Ge(100)(2×1) with 0.5 ML OH and 0.5 ML H paired on each dimer, with OH confined to one side of the row, surface Ge atom (bonded to O and 2 Ge, and to F of the adsorbate; 1.5 Å below the adsorbate-free surface's top heavy atom) beside reacted F2 (split into 2 × F (on Ge)), areal coverage of 0.78 per square nanometer / r²SCAN ΔSCF on r²SCAN+rVV10 geometries (remark: a 3p hole stands in for the 3d one; other products may be lower) / Ge 3d5/2 BE (vs. E_vac of the adsorbate-free surface, one-point calibration to experiment) 35.03 eV / Ge 3d5/2 binding energy shift relative to the substrate peak 1.18 eV / Ge 3d5/2 core-level shift excluding final-state screening, relative to the same line of the substrate 0.59 eV / final-state term of ΔEB(Ge 3d5/2) relative to the substrate peak 0.59 eV